DFT results

KLaTi2O6 (Fm-3m) was studied in DFT-PBEsol (remark: doubtful), where its hole effective mass (harmonic mean over directions) equals 1.378 m0. A 2D sheet of PbMnCl<sub>2</sub>I<sub>2</sub> (strained +4.8% along both in-plane axes) was studied in revPBE, where its hole effective mass (harmonic mean over directions) equals 2.191 m0 and its maximum atom-resolved spin moment equals 4.351 μB.